DFT results

With r2SCAN+rVV10, we obtain for monoclinic Sr₄BiAsI₂ (P2/m) a splitting of the top two valence bands of 0.20 eV.